Computed values

According to DFT (PBEsol), zinc-blende cadmium(II) telluride (F$\bar{4}$3m, no. 216) ((001) biaxial strain, ε = -1.2%) has a calculated smallest direct gap of 0.633 eV. As measured, unstrained CdTe (β, F-43m) has a band gap of 1.44 eV (300 K).